Mg5Ni (P-62m), neutral Mg vacancy (next to 10 Mg and 2 Ni), 36-atom cell, Ni-rich
functional: MACE-MPA-0 (machine-learned potential)
E$_{form}$: 0.57 eV

hexagonal MnFeP (P$\bar{6}$2m), neutral $\mathrm{P_{Fe}}$ defect, 27-atom supercell, elemental reference states
functional: PET-OMat-S (machine-learned potential)
remark: doubtful: it relaxed to a cell whose proportions differ from the given one's by over 8%
E$_{form}$: 2.63 eV

orthorhombic Ga$_4$Se$_3$S (Pmn2$_1$), neutral $\mathrm{V_{Se}}$ defect (site 2 of 3), 32-atom supercell, elemental reference states
functional: HSE06+D3(BJ)
remark: doubtful: it includes the strain energy of another functional's geometry
E$_{form}$: 3.41 eV

rhombohedral CaLa$_3$Pt$_8$ (R3m), neutral $\mathrm{V_{Pt}}$ defect (site 2 of 4), 48-atom supercell, elemental reference states
functional: r²SCAN+D3(BJ)-ATM+SOC
E$_{form}$: 2.58 eV

Hf2ZrS4Te2 (P3m1), neutral Hf-on-Zr antisite, 36-atom cell, from the pure elements
functional: optB88-vdW
remark: doubtful: it includes the strain energy of another functional's geometry
E$_{form}$: -0.01 eV

tetragonal Ti$_5$TaSb$_2$ (P$\bar{4}$m2), neutral $\mathrm{V_{Ti}}$ defect (site 2 of 2), 32-atom supercell, elemental reference states
functional: DFT-HSE06
remark: doubtful: it includes the strain energy of another functional's geometry
E$_{form}$: 1.31 eV

orthorhombic Sc$_2$HfPd$_3$Ge$_3$ (Amm2), neutral $\mathrm{V_{Ge}}$ defect (next to 2 Hf, 3 Pd and 4 Sc), 36-atom supercell, elemental reference states
functional: DFT-PBEsol
E$_{form}$: 3.10 eV

HfIr6Si4 (P-6m2), neutral Ir vacancy (11-fold site), 33-atom cell, from the pure elements
functional: DFT-r2SCAN
E$_{form}$: 1.27 eV

tetragonal CrPd$_4$Au$_4$ (I4/mmm), neutral $\mathrm{Cr_{Pd}}$ defect, 27-atom supercell, elemental reference states
functional: DFT-r2SCAN
remark: not the ground state; doubtful: it includes the strain energy of another functional's geometry
E$_{form}$: 0.10 eV

tetragonal Mg$_3$WRh$_4$ (I4/mmm), neutral $\mathrm{V_{Rh}}$ defect, 32-atom supercell, elemental reference states
functional: PET-OMAD-S (machine-learned potential)
E$_{form}$: 1.86 eV

monoclinic In$_2$PAs (Cc), neutral $\mathrm{As_{P}}$ defect (site 2 of 2), 32-atom supercell, elemental reference states
functional: DFT-PBEsol
E$_{form}$: 0.04 eV

orthorhombic InGa$_2$Al$_2$N$_5$ (Imm2), neutral $\mathrm{In_{Al}}$ defect, 30-atom supercell, elemental reference states
functional: DFT-PBEsol
E$_{form}$: 3.38 eV